Simulation summary

According to r2SCAN, an O atom (bonded to 2 Ga and 2 Zn; 3.27 Å from the defect) at an O vacancy (charge 0; the missing O was bonded to 2 Ga and 1 Zn; nearest metals Ga at 1.6 Å, Ga at 1.9 Å, Zn at 2.6 Å, Ga at 3.0 Å and Ga at 3.1 Å) in amorphous In-Ga-Zn-O (In:Ga:Zn = 1:2:1) (remark: such values missed their lab check; a learned potential made the glass) has a quadrupole coupling C_Q of ¹⁷O of -2.90 MHz and a field-gradient asymmetry η of 0.77.
At the HSE06 on r2SCAN geometries level, an O atom (bonded to 1 Ga and 2 Zn; 2.97 Å from the defect) at an O vacancy holding two H (charge +2; as one H on metal and a hydroxyl; the missing O was bonded to 4 Zn; nearest metals Zn at 1.8 Å, Zn at 2.1 Å, Zn at 2.7 Å, Zn at 2.9 Å and Ga at 3.5 Å) in amorphous In-Ga-Zn-O (In:Ga:Zn = 1:3:6) (remark: such values missed their lab check; a learned potential made the glass) shows a quadrupole coupling C_Q of ¹⁷O of 4.16 MHz.
At the HSE06 on r2SCAN geometries level, an O atom (neighbours Ga at 1.93 Å (which has 4 O), In at 2.17 Å (5 O), In at 2.19 Å (5 O), In at 2.20 Å (5 O); 3.79 Å from the defect) at an O vacancy holding one H (charge +1; as H on metal; the missing O was bonded to 3 In; nearest metals In at 2.0 Å, In at 2.5 Å, In at 3.2 Å, In at 3.3 Å and Ga at 3.5 Å) in amorphous In-Ga-Zn-O (In:Ga:Zn = 3:2:1) (remark: such values missed their lab check; a learned potential made the glass) shows a quadrupole coupling C_Q of ¹⁷O of -2.31 MHz and a field-gradient asymmetry η of 0.75.
According to HSE06 on r2SCAN geometries, an O atom (bonded to 3 Ga at 1.85 to 1.97 Å) in Ga2O3 (amorphous) (defect-free, quenched sample 6) (remark: such values missed their lab check; a learned potential made the glass; the sign means little, as η is near 1) has a quadrupole coupling C_Q of ¹⁷O of 3.95 MHz.
At the HSE06 on r2SCAN geometries level, an O atom (bonded to 1 In and 2 Ga; 2.87 Å from the defect) at an O vacancy with one H 3.6 Å away (charge -1; as H on metal; the missing O was bonded to 1 In and 2 Ga; the metals nearest to the vacant site are In at 1.5 Å, Ga at 1.7 Å, In at 2.5 Å, Ga at 3.0 Å and Ga at 3.3 Å) in In-Ga-O in the amorphous phase (In:Ga at. ratio 1:2) (remark: such values missed their lab check; a learned potential made the glass; metals trap two of the electrons, and in HSE06 such forms are almost never as stable as charge +1) shows a quadrupole coupling C_Q of ¹⁷O of 5.36 MHz.
At the LAK on r2SCAN geometries level, an O atom (bonded to 2 Ga and 1 Zn; to 3 Ga and 1 Zn without the defect; 2.38 Å from the defect) at an O vacancy (charge +2; the missing O was bonded to 3 Ga; nearest metals Ga at 2.2 Å, Ga at 2.4 Å, Ga at 2.5 Å, Ga at 2.5 Å and Ga at 2.8 Å) in Ga-Zn-O in the amorphous phase (Ga:Zn at. ratio 5:1) (remark: such values missed their lab check; a learned potential made the glass; includes a lasting rearrangement of the glass; the sign means little, as η is near 1) shows a quadrupole coupling C_Q of ¹⁷O of -4.64 MHz.
At the r2SCAN level, an O atom (bonded to 2 Ga and 2 Zn; 2.73 Å from the defect) at an O vacancy (charge +2; the missing O was bonded to 3 Ga; nearest metals Ga at 2.7 Å, Ga at 2.7 Å, Ga at 3.3 Å, Zn at 3.3 Å and Ga at 3.3 Å) in Ga-Zn-O in the amorphous phase (Ga:Zn at. ratio 2:1) (remark: such values missed their lab check; a learned potential made the glass) shows a quadrupole coupling C_Q of ¹⁷O of -4.68 MHz and a field-gradient asymmetry η of 0.67.
At the LAK on r2SCAN geometries level, an O atom (bonded to 3 In and 1 Ga; 2.87 Å from the defect) at an O vacancy with one H 4.1 Å away (charge -1; as H on metal; the missing O was bonded to 3 In and 1 Ga; the metals nearest to the vacant site are In at 1.6 Å, In at 1.7 Å, In at 2.5 Å, In at 3.3 Å and In at 3.4 Å) in amorphous In-Ga-Zn-O (In:Ga:Zn = 4:1:1) (remark: such values missed their lab check; a learned potential made the glass; it may ionize in a larger cell; metals trap two of the electrons, and in HSE06 such forms are almost never as stable as charge +1) shows a quadrupole coupling C_Q of ¹⁷O of -1.92 MHz.
According to r2SCAN, an O atom (bonded to 4 In; 2.80 Å from the defect) at an O vacancy holding two H (charge 0; as two H on metals; the missing O was bonded to 2 In and 1 Ga; nearest metals In at 1.8 Å, In at 2.1 Å, Ga at 2.9 Å, In at 3.2 Å and In at 3.5 Å) in amorphous In-Ga-Zn oxide (In:Ga:Zn = 10:1:1) (remark: such values missed their lab check; a learned potential made the glass) has a quadrupole coupling C_Q of ¹⁷O of 3.31 MHz and a field-gradient asymmetry η of 0.35.
At the r2SCAN level, an O atom (bonded to 3 Ga; 2.90 Å from the defect) at an O vacancy with one H 2.2 Å away (charge -1; as H on metal; the missing O was bonded to 3 Ga; the metals nearest to the vacant site are Ga at 1.5 Å, Ga at 1.6 Å, Ga at 2.2 Å, In at 3.2 Å and Ga at 3.4 Å) in In-Ga-O in the amorphous phase (In:Ga at. ratio 1:5) (remark: such values missed their lab check; a learned potential made the glass; metals trap two of the electrons, and in HSE06 such forms are almost never as stable as charge +1) shows a quadrupole coupling C_Q of ¹⁷O of 6.05 MHz and a field-gradient asymmetry η of 0.36.
According to HSE06 on r2SCAN geometries, an O atom (bonded to 2 In and 2 Zn; 3.58 Å from the defect) at an O vacancy holding one H (charge +1; as H on metal; the missing O was bonded to 1 In and 3 Zn; nearest metals Zn at 1.9 Å, Zn at 2.0 Å, In at 2.3 Å, Zn at 2.6 Å and Zn at 3.4 Å) in In-Zn-O in the amorphous phase (In:Zn at. ratio 1:2) (remark: such values missed their lab check; a learned potential made the glass) has a quadrupole coupling C_Q of ¹⁷O of -3.99 MHz.
According to r2SCAN, an O atom (bonded to 2 In and 2 Zn at 2.02 to 2.56 Å) in amorphous In-Ga-Zn oxide (In:Ga:Zn = 2:1:2) (defect-free, quenched sample 6) (remark: such values missed their lab check; a learned potential made the glass) has a quadrupole coupling C_Q of ¹⁷O of 4.01 MHz and a field-gradient asymmetry η of 0.81.
At the LAK on r2SCAN geometries level, an O atom (bonded to 4 In; 2.50 Å from the defect) at an O vacancy with one H 6.0 Å away (charge -1; as H on metal; the missing O was bonded to 1 In and 2 Ga; the metals nearest to the vacant site are In at 2.0 Å, Zn at 2.3 Å, Ga at 2.5 Å, Ga at 3.0 Å and In at 3.1 Å) in amorphous In-Ga-Zn oxide (In:Ga:Zn = 2:3:1) (remark: such values missed their lab check; a learned potential made the glass; it may ionize in a larger cell; metals trap two of the electrons, and in HSE06 such forms are almost never as stable as charge +1) shows a quadrupole coupling C_Q of ¹⁷O of 2.17 MHz.
At the HSE06 on r2SCAN geometries level, an O atom (bonded to 2 Ga and 1 Zn; 3.13 Å from the defect) at an O vacancy (charge 0; the missing O was bonded to 1 Ga and 2 Zn; nearest metals Zn at 1.5 Å, Ga at 1.7 Å, Zn at 1.9 Å, Ga at 3.2 Å and In at 3.6 Å) in amorphous In-Ga-Zn-O (In:Ga:Zn = 1:4:1) (remark: such values missed their lab check; a learned potential made the glass; includes a lasting rearrangement of the glass) shows a quadrupole coupling C_Q of ¹⁷O of 5.89 MHz.
At the HSE06 on r2SCAN geometries level, an O atom (neighbours Ga at 1.85 Å (which has 4 O), Ga at 1.88 Å (4 O), Zn at 1.96 Å (4 O); 3.54 Å from the defect) at an O vacancy (charge 0; the missing O was bonded to 1 Ga and 3 Zn; nearest metals Zn at 1.2 Å, Ga at 1.4 Å, Zn at 3.0 Å, Zn at 3.2 Å and Ga at 3.2 Å) in amorphous In-Ga-Zn-O (In:Ga:Zn = 1:3:2) (remark: such values missed their lab check; a learned potential made the glass; includes a lasting rearrangement of the glass) shows a quadrupole coupling C_Q of ¹⁷O of 5.10 MHz and a field-gradient asymmetry η of 0.24.
According to LAK on r2SCAN geometries, an O atom (bonded to 4 In; 3.59 Å from the defect) at an O vacancy holding two H (charge +2; as one H on metal and a hydroxyl; the missing O was bonded to 3 In and 1 Ga; nearest metals Ga at 2.0 Å, In at 2.1 Å, In at 2.2 Å, In at 2.4 Å and In at 3.6 Å) in amorphous In-Ga oxide (In:Ga = 3:1) (remark: such values missed their lab check; a learned potential made the glass; the sign means little, as η is near 1) has a quadrupole coupling C_Q of ¹⁷O of 2.44 MHz.
At the HSE06 on r2SCAN geometries level, an O atom (bonded to 1 In, 1 Ga and 2 Zn; 3.69 Å from the defect) at interstitial H (charge -1; as H on metal; nearest metals Zn at 1.6 Å, In at 1.9 Å, Zn at 2.4 Å, Zn at 2.5 Å and Ga at 2.9 Å) in amorphous In-Ga-Zn-O (In:Ga:Zn = 2:1:3) (remark: such values missed their lab check; a learned potential made the glass; usually not the lowest form at this charge; the sign means little, as η is near 1) shows a quadrupole coupling C_Q of ¹⁷O of -3.26 MHz.
According to HSE06 on r2SCAN geometries, an O atom (bonded to 2 In, 1 Ga and 1 Zn; 2.85 Å from the defect) at an O vacancy (charge +2; the missing O was bonded to 2 Ga and 1 Zn; nearest metals Zn at 2.1 Å, Ga at 2.4 Å, Zn at 2.9 Å, Ga at 2.9 Å and In at 3.1 Å) in amorphous InGaZnO4 (remark: such values missed their lab check; a learned potential made the glass) has a quadrupole coupling C_Q of ¹⁷O of 3.25 MHz.
According to HSE06 on r2SCAN geometries, an O atom (bonded to 3 In at 2.04 to 2.10 Å) in In-Ga-O in the amorphous phase (In:Ga at. ratio 1:1) (defect-free, quenched sample 6) (remark: such values missed their lab check; a learned potential made the glass) has a quadrupole coupling C_Q of ¹⁷O of 5.37 MHz.
According to HSE06 on r2SCAN geometries, an O atom (bonded to 4 Zn at 1.92 to 2.00 Å) (the higher in coupling of 2 such) in Ga-Zn-O in the amorphous phase (Ga:Zn at. ratio 1:5) (defect-free, quenched sample 7) (remark: such values missed their lab check; a learned potential made the glass) has a quadrupole coupling C_Q of ¹⁷O of 4.18 MHz.
At the LAK on r2SCAN geometries level, an O atom (bonded to 2 Ga and 1 Zn; 3.42 Å from the defect) at an O vacancy (charge +2; the missing O was bonded to 2 Ga and 1 Zn; nearest metals Ga at 3.0 Å, Zn at 3.0 Å, Ga at 3.0 Å, Ga at 3.0 Å and Ga at 3.7 Å) in Ga-Zn-O in the amorphous phase (Ga:Zn at. ratio 1:1) (remark: such values missed their lab check; a learned potential made the glass; includes a lasting rearrangement of the glass) shows a quadrupole coupling C_Q of ¹⁷O of 6.18 MHz.
According to HSE06 on r2SCAN geometries, an O atom (bonded to 4 In; 2.56 Å from the defect) at an O vacancy (charge +2; the missing O was bonded to 3 In; nearest metals In at 2.2 Å, In at 2.4 Å, In at 2.6 Å, In at 3.0 Å and In at 3.4 Å) in In2O3 (amorphous) (remark: such values missed their lab check; a learned potential made the glass) has a quadrupole coupling C_Q of ¹⁷O of 1.75 MHz.
According to r2SCAN, an O atom (bonded to 2 In and 1 Zn; 3.98 Å from the defect) at an O vacancy with one H 2.2 Å away (charge -1; as H on metal; the missing O was bonded to 2 In and 1 Zn; the metals nearest to the vacant site are Zn at 1.7 Å, In at 1.7 Å, In at 1.9 Å, Zn at 3.1 Å and Zn at 3.5 Å) in In-Zn-O in the amorphous phase (In:Zn at. ratio 1:1) (remark: such values missed their lab check; a learned potential made the glass; it may ionize in a larger cell; metals trap two of the electrons, and in HSE06 such forms are almost never as stable as charge +1) has a quadrupole coupling C_Q of ¹⁷O of 5.13 MHz and a field-gradient asymmetry η of 0.33.
At the LAK on r2SCAN geometries level, an O atom (bonded to 2 In and 1 Ga; 2.48 Å from the defect) at interstitial H (charge +1; as a hydroxyl; nearest metals Ga at 2.4 Å, In at 2.6 Å, Ga at 2.9 Å, In at 2.9 Å and In at 3.1 Å) in In-Ga-O in the amorphous phase (In:Ga at. ratio 2:1) (remark: such values missed their lab check; a learned potential made the glass) shows a quadrupole coupling C_Q of ¹⁷O of 4.94 MHz.
At the r2SCAN level, an O atom (bonded to 2 Ga and 1 Zn; 2.67 Å from the defect) at interstitial H (charge -1; as a hydroxyl; nearest metals Zn at 2.4 Å, Zn at 2.4 Å, Zn at 2.7 Å, Zn at 2.9 Å and Ga at 3.3 Å) in Ga-Zn-O in the amorphous phase (Ga:Zn at. ratio 1:2) (remark: such values missed their lab check; a learned potential made the glass; metals trap two of the electrons, and in HSE06 such forms are almost never as stable as charge +1; includes a lasting rearrangement of the glass) shows a quadrupole coupling C_Q of ¹⁷O of 5.64 MHz and a field-gradient asymmetry η of 0.38.
According to LAK on r2SCAN geometries, an O atom (bonded to 1 In and 3 Zn; 3.12 Å from the defect) at interstitial H (charge +1; as a hydroxyl; nearest metals Zn at 2.2 Å, Zn at 2.5 Å, In at 2.7 Å, In at 2.8 Å and Zn at 2.8 Å) in In-Zn-O in the amorphous phase (In:Zn at. ratio 1:3) (remark: such values missed their lab check; a learned potential made the glass) has a quadrupole coupling C_Q of ¹⁷O of 3.32 MHz.
At the LAK on r2SCAN geometries level, an O atom (bonded to 4 In; 2.44 Å from the defect) at an O vacancy holding one H (charge +1; as H on metal; the missing O was bonded to 3 In and 1 Zn; nearest metals In at 2.1 Å, Zn at 2.4 Å, In at 2.6 Å, In at 2.7 Å and In at 3.0 Å) in In-Zn-O in the amorphous phase (In:Zn at. ratio 2:1) (remark: such values missed their lab check; a learned potential made the glass; includes a lasting rearrangement of the glass) shows a quadrupole coupling C_Q of ¹⁷O of -1.12 MHz.
According to r2SCAN, an O atom (bonded to 4 Zn; 2.57 Å from the defect) at an O vacancy holding one H (charge -1; as H on metal; the missing O was bonded to 2 In and 2 Zn; nearest metals Zn at 2.0 Å, In at 2.0 Å, Zn at 2.2 Å, In at 2.4 Å and Zn at 3.1 Å) in amorphous In-Ga-Zn-O (In:Ga:Zn = 5:1:6) (remark: such values missed their lab check; a learned potential made the glass; it may ionize in a larger cell; metals trap two of the electrons, and in HSE06 such forms are almost never as stable as charge +1) has a quadrupole coupling C_Q of ¹⁷O of -2.25 MHz and a field-gradient asymmetry η of 0.38.
At the HSE06 on r2SCAN geometries level, an O atom (bonded to 1 In, 1 Ga and 1 Zn at 1.82 to 2.09 Å) (the lower in coupling of 2 such) in amorphous In-Ga-Zn-O (In:Ga:Zn = 3:1:1) (defect-free, quenched sample 8) (remark: such values missed their lab check; a learned potential made the glass) shows a quadrupole coupling C_Q of ¹⁷O of -3.88 MHz.